## BaSrFe2O6 in P4/mmm, no. 123, parallel (FM) spin order
PBEsol results
mean atomic volume: 11.4 Å³ per atom

## Cs5HF4 in C2/m, no. 12
PET-MAD-S 1.6 (machine-learned potential) results
modulus of rigidity (Hill average): 11.00 GPa
Hill-averaged Young's modulus: 28.00 GPa
ν (Hill average): 0.273
polycrystalline P-wave velocity: 2.825 km/s
transverse elastic wave velocity in the polycrystal: 1.578 km/s
Debye temperature from elastic constants: 172.5 K

## Pd5Al in Pmmn
OFR2 results
mean atomic volume: 14.4 Å³ per atom

## ScSeF in Pmmn
rev-vdW-DF2 results
ΔEf: -2.66 eV per atom